## Sb₂Se₃ (P31m)
optB86b-vdW results
theoretical density: 4.89 g/cm^3
energy above the convex hull of competing phases: 113 meV per atom
measured: Sb2Se3 (Pnma): density = 5.81 g/cm³ (300 K)

## PdNbO₄ (C2/c), nonmagnetic calculation
r2SCAN meta-GGA results
theoretical density: 5.75 g/cm^3
atomization energy per atom: 5.49 eV/atom
total density of states (TDOS) at EF: 0.151 per eV per atom

## ScFeRh₂ (Fm-3m)
r2SCAN meta-GGA results
magnetic moment per atom: 1.15 μ_B/atom

## AlSiSe (R-3m)
r2SCAN+rVV10 results
theoretical density: 3.17 g/cm^3
energy above the convex hull of competing phases: -18 meV per atom
atomization energy per atom: 4.33 eV/atom